N,N'-diisopropylacetamidine adsorbed on bare Cu(111) (not dissociated, surface concentration 0.67E14 cm-2) was studied in vdW-DF2, where its shortest bond from adsorbate N to surface Cu equals 2.35 Å.